TaNb2CN2 (space group #71), (010) surface, t_film = 6.6 Å
functional: PET-OMat-S (machine-learned potential)
E_surf: 1.0 J/m²